Task: estimate the r2SCAN+rVV10 result for the reaction [C4H9S]* + Hf(MeCp)2Me2 → Me* + [C4H9S]Hf(MeCp)2Me (Hf(MeCp)2Me2 = dimethylbis(methylcyclopentadienyl)hafnium) at a full inhibitor layer of butanethiol (bound by BuSH → C4H9S* + ½ H2; 6.1 per nm²), less one molecule per cell, on clean copper (111) surface (slab cell with a surface area of 1.48 nm²) (remark: not checked against measurements; an inhibitor lifts off the surface, over an unknown barrier; from a constrained structure, not a true saddle).
Answer: TS energy relative to separated reactants 3.50 eV and activation energy E_a referenced to the adsorbed state 4.17 eV

Q: What does r2SCAN+rVV10 give for the reaction O-H* + Ru(tmm)(CO)3 → O-Ru(CO)3(tmm·H)* (Ru(tmm)(CO)3 = tricarbonyl(trimethylenemethane)ruthenium) at a full inhibitor layer of butanethiol (bound by BuSH → C4H9S* + H*; 0.7 per nm²) on amorphous SiO2 dried to 1.4 free OH per nm², with strained Si atoms exposed (slab cell with a surface area of 1.45 nm²) (remark: not checked against measurements; from a constrained structure, not a true saddle; one patch of a glass that a learned potential made; the slab has a lower form; the true top may be higher)?
A: The TS energy relative to separated reactants is 0.45 eV and the TS energy on the inhibited surface relative to that on the uninhibited surface, each at its best site is 0.23 eV.

Q: What does r2SCAN+rVV10 give for the reaction TaCl5 → TaCl4* + Cl* at a full inhibitor layer of aniline (bound by aniline → C6H6N* + ½ H2; 2.7 per nm²), less one molecule per cell, on clean tungsten (110) surface (slab cell with a surface area of 1.48 nm²) (remark: not checked against measurements)?
A: The TS energy relative to separated reactants is -3.28 eV, the activation energy E_a referenced to the adsorbed state is 0.52 eV and the reaction energy with the products still adsorbed, referenced to the separated reactants is -3.39 eV.

Q: What does r2SCAN+rVV10 give for the reaction [CH3O3S]* + Mo(CO)6 → [CH3O3S]Mo(CO)5* + CO at a full inhibitor layer of methanesulfonic acid (bound by MeSO3H → CH3SO3* + ½ H2; 5.6 per nm²), less one molecule per cell, on pristine TiN(100) (slab cell with a surface area of 1.78 nm²) (remark: not checked against measurements)?
A: The TS energy relative to separated reactants is 0.60 eV, the activation energy E_a referenced to the adsorbed state is 1.46 eV, the reaction energy with the products still adsorbed, referenced to the separated reactants is -0.30 eV and the reaction energy between isolated reactants and isolated products is 0.62 eV.

Task: estimate the ωB97M-V//r2SCAN+rVV10 result for the reaction O-H* + HfCpCl3 → O-HfCl3* + CpH (HfCpCl3 = trichloro(cyclopentadienyl)hafnium) at a full inhibitor layer of acetylacetone (enol) (bound by Hacac + OH* → C5H7O2* + H2O; 3.3 per nm²) on amorphous HfO2 with 6.7 OH per nm² (1.19 nm² cell) (remark: not checked against measurements; a surface atom is drawn up, over an unknown barrier; an unconfirmed saddle; one patch of a glass that a learned potential made).
Answer: TS energy relative to separated reactants 1.72 eV and TS energy on the inhibited surface relative to that on the uninhibited surface, each at its best site 2.85 eV

Q: What does rev-vdW-DF2//r2SCAN+rVV10 give for the reaction O-H* + SiHCl3 → O-SiHCl2* + HCl on a-Al2O3 slab with 7.2 surface OH per nm² (slab cell with a surface area of 1.11 nm²) (remark: r2SCAN+rVV10 missed its lab check on barriers; a lower path may exist; an adduct forms first, over the path's highest saddle; one patch of a glass that a learned potential made; other bonds change too; the slab has a lower form)?
A: The transition-state energy (relative to the separated reactants, after an earlier step) is -0.69 eV.

Q: What does r2SCAN+rVV10 give for the reaction Cu(hfac)2 → Cu(hfac)* + hfac* (Cu(hfac)2 = bis(hexafluoroacetylacetonato)copper) at a full inhibitor layer of (dimethylamino)trimethylsilane (bound by SiMe3(NMe2) → SiC5H14N* + ½ H2; 1.9 per nm²), less one molecule per cell, on clean ruthenium (0001) surface (slab cell with a surface area of 1.57 nm²) (remark: not checked against measurements; from a constrained structure, not a true saddle)?
A: The TS energy relative to separated reactants is -4.33 eV and the TS energy on the inhibited surface relative to that on the uninhibited surface, each at its best site is 0.19 eV.

Task: estimate the optB88-vdW//r2SCAN+rVV10 result for the reaction [C4H9S]* + MoCl5 → Cl* + [C4H9S]MoCl4 at a full inhibitor layer of butanethiol (bound by BuSH → C4H9S* + ½ H2; 6.5 per nm²) on bare NiAl(110) (0.92 nm² cell) (remark: not checked against measurements; an inhibitor lifts off the surface, over an unknown barrier; from a constrained structure, not a true saddle; includes a rearrangement of the surface; the top is only an upper limit; the top may be a constrained point on the way into the layer).
Answer: TS energy relative to separated reactants 0.94 eV

Task: estimate the optB88-vdW//r2SCAN+rVV10 result for the reaction MoH(C5H5)2* + H2 → MoH2(C5H5)* + CpH on amorphous TiO2 with adsorbed O-MoH(C5H5)2* (OH density 4.1 per nm²) from the reaction of molybdenocene dihydride with O-H* that releases H2 (slab cell with a surface area of 1.46 nm²) (remark: not checked against measurements; a lower path may exist; one patch of a glass that a learned potential made; the reference surface relaxed to a lower form; the surface rearranged as it relaxed).
Answer: TS energy relative to separated reactants 1.55 eV

Task: estimate the optB88-vdW//r2SCAN+rVV10 result for the reaction HfCl4 → HfCl3* + Cl* at a full inhibitor layer of butanethiol (bound by BuSH → C4H9S* + ½ H2; 5.7 per nm²), less one molecule per cell, on clean iridium (111) surface (slab cell with a surface area of 1.59 nm²) (remark: not checked against measurements).
Answer: TS energy relative to separated reactants 0.49 eV, activation energy E_a referenced to the adsorbed state 1.31 eV, TS energy on the inhibited surface relative to that on the uninhibited surface, each at its best site 1.78 eV and reaction energy with the products still adsorbed, referenced to the separated reactants -0.40 eV

Q: What does rev-vdW-DF2//r2SCAN+rVV10 give for the reaction MoO2Br2 → MoO2Br* + Br* on disordered RuO2 layer on Ru(0001), with 3.8 OH per nm² (a model of ruthenium's native oxide) (slab cell with a surface area of 1.57 nm²) (remark: r2SCAN+rVV10 missed its lab check on barriers; its electronic state is in doubt; one patch of a glass that a learned potential made; the saddle may be that of another motion)?
A: The TS energy relative to separated reactants is -0.72 eV.

Task: estimate the optB88-vdW//r2SCAN+rVV10 result for the reaction MoO2Cl2 → MoO2Cl* + Cl* at a full inhibitor layer of CF3C2H4SH (bound by CF3C2H4SH → C3H4SF3* + ½ H2; 5.9 per nm²) on clean molybdenum (110) surface (slab cell with a surface area of 1.54 nm²) (remark: not checked against measurements; from a constrained structure, not a true saddle; the inhibitors move aside, over an unknown barrier; the top may be a constrained point on the way into the layer).
Answer: TS energy relative to separated reactants 2.93 eV